First-principles data

1. Pd₃PtSb₄ (P2/m, monoclinic): r²SCAN formation energy per atom -0.43 eV per atom
2. V₄Re (I4/m, tetragonal): r²SCAN formation energy per atom -0.25 eV per atom
3. Rb12Sc3In11O26 (R3): r²SCAN formation energy per atom -1.97 eV per atom
4. Zr7N8 (R-3m): r²SCAN formation energy per atom -1.82 eV per atom
5. Zn₂Be₃Si₅N₁₀ (I4̄, tetragonal): r²SCAN formation energy per atom -1.18 eV per atom
6. BaPbSnF₆ (P4/nmm, tetragonal): r2SCAN+U formation energy per atom -3.09 eV per atom
7. Sc₂Ti₂O₇ (C2/m, monoclinic): r²SCAN formation energy per atom -3.56 eV per atom
8. TiV₂N₃ (C2/m, monoclinic): r²SCAN formation energy per atom -1.50 eV per atom